First-principles data

At the r2SCAN level, MnAl5 (space group P-62m, No. 189) shows a bulk modulus of 78 GPa. According to r2SCAN+rVV10, the (1 1 0) surface of Li2Sn2S3 (space group C2/c, No. 15) has a surface energy of 0.37 J/m2. At the r2SCAN level, MgHgSn2P4 (space group I-4) shows a formation energy of -0.21 eV/atom. According to r2SCAN, Zn18NbW17N36 (space group P-6m2, No. 187) has a shear modulus of 121 GPa and a Young's modulus of 319 GPa. According to r2SCAN, BiAl(BO3)2 (space group R-3, No. 148) has a density of 5.77 g/cm³, an energy above competing phases of 1 meV/atom and a cohesive energy of 5.99 eV/atom. At the r2SCAN level, the (1 0 1) surface of Ti2BN (space group Cmcm, No. 63) shows a work function of 3.59 eV. At the r2SCAN+U+rVV10 level, Ti2V4O9 (space group C2/c, No. 15) shows a bulk modulus of 205 GPa. According to r2SCAN, the (1 1 0) surface of Sc2PdIn (space group P4/mmm, No. 123) has a surface energy of 1.19 J/m2. At the r2SCAN+rVV10 level, Zn2TeS (space group Pna2_1, No. 33) shows a density of 5.15 g/cm³, an energy above competing phases of 36 meV/atom and a cohesive energy of 2.95 eV/atom. At the r2SCAN+rVV10 level, YbB12 (space group Fm-3m, No. 225) shows a largest atomic moment of 0.31 μB, a magnetisation of 0.00 T, a size of the spin polarisation at Fermi level of 0.00 % and a lead of parallel spins over the best other order of -5 meV per magnetic atom. According to r2SCAN, CuPt7N16 (space group R-3, No. 148) has a largest atomic moment of 0.39 μB, a magnetisation of 0.05 T, a size of the spin polarisation at Fermi level of 72 % and a lead of parallel spins over the best other order of 7 meV per magnetic atom. At the r2SCAN+rVV10 level, the (21-32) surface of Zr5Sb3S (space group P6_3/mcm, No. 193) shows a work function of 3.90 eV. At the r2SCAN level, HfCoP (space group Pnma, No. 62) shows a formation energy of -1.10 eV/atom. At the r2SCAN level, Fe5Co6Al (space group Immm, No. 71) shows a density of 7.97 g/cm³, an energy above competing phases of 1 meV/atom, a cohesive energy of 4.89 eV/atom and a states at Fermi level of 0.19 per eV per atom. At the r2SCAN+rVV10 level, the (01-12) surface of Bi2AsSe (space group R-3m, No. 166) shows a surface energy of 0.29 J/m2. According to r2SCAN+D4, AgBiO2 (space group P21/m) has a bulk modulus of 51 GPa. At the r2SCAN+rVV10 level, PdB12S11O54 (space group P1, No. 1) shows a net magnetic moment of 0.03 μB/atom. At the PBEsol level, Zn15PtO16 (space group Cm, No. 8) shows a bulk modulus of 140 GPa. According to G0W0 with spin-orbit coupling, zircon-type NbBO4 has a computed band gap of 4.35 eV. At the HSE06 level, CuCdAlTe3 (space group C222_1, No. 20) shows a volume of 30.0 Å³/atom. At the PBEsol level, the (1 1 1) surface of Fe2VAl (space group Fm-3m, No. 225) (no spin) shows a surface energy of 3.73 J/m2. According to HSE06, Ta2Pd3Se8 (space group Pbam, No. 55) has a computed least direct gap of 1.21 eV and a computed band gap with spin-orbit coupling of 1.14 eV. According to PET-MAD, by classical dynamics, HfMoN (space group P4/nmm) (temperature: 1600) has a mean linear thermal expansion from 300 K to 1600 K in dynamics under a universal potential of 6.9 10⁻⁶/K. At the r2SCAN+rVV10 level, Rb4SiS4 (space group P4_2/nmc, No. 137) shows a bulk modulus of 23 GPa. At the r2SCAN+rVV10 level, AuV2Se4 (space group Cm, No. 8) (remark: the magnetic order is undecided) shows a net magnetic moment of 0.00 μB/atom. At the r2SCAN level, ZrMnP (space group Pnma, No. 62) shows a surface energy of the lowest termination of the easiest face of 1.67 J/m² and a work function of the lowest termination of the easiest face of 3.97 eV. According to r2SCAN, Li3Pd3Be2 (space group P-62m, No. 189) has a bulk modulus of 89 GPa. According to r2SCAN+rVV10, Rb2HgGeTe4 (space group I-42m, No. 121) has a shear modulus of 11 GPa and a Young's modulus of 28 GPa. According to r2SCAN, hydroxyl topaz (Al2SiO4(OH)2) (space group Pna2_1, No. 33) has a net magnetic moment of 0.00 μB/atom. According to HSE06, Mg2NbN3 (space group C2/c, No. 15) has a computed band gap of 2.30 eV. According to r2SCAN+rVV10, Pb5Te4Se (space group I4/mmm, No. 139) has a net magnetic moment of 0.00 μB/atom. At the r2SCAN+U level, double perovskite Sr2CuTeO6 shows a formation energy of -2.12 eV/atom.